When L11 CoPt (space group R-3m) (spin-unpolarized) is calculated with RPBE (remark: doubtful: it includes the strain energy of another functional's geometry), the total energy with respect to the ferromagnetically initialised solution is 433.1 meV per Co atom.
When cobalt aluminide (space group R-3m) (spin-unpolarized) is calculated with rSCAN (remark: doubtful: it includes the strain energy of another functional's geometry), the total energy with respect to the ferromagnetically initialised solution is 93.25 meV per Co atom.
When cobalt (space group Fm-3m) (↑↓↑↓ spin stacking of (001) planes) is calculated with LDA (remark: doubtful: it includes the strain energy of another functional's geometry), the total energy with respect to the ferromagnetically initialised solution is 38.55 meV per Co atom.